## hydroxylated rutile SnO2(110), with 4.7 terminal OH and 4.7 bridging OH per nm², Cl atom (in Cl3Ti; bonded to Ti; accepting 2 H bonds from O) of the adsorbed product of the step O-H* + TiCl4 → O-TiCl3* + HCl, coverage 0.78 per nm²
r²SCAN+rVV10 results
remark: the product may have lower forms
d(Cl–Ti): 2.33 Å
length of the shortest hydrogen bond accepted from O (H to acceptor): 2.16 Å
height relative to the topmost heavy atom of the surface before adsorption: 1.8 Å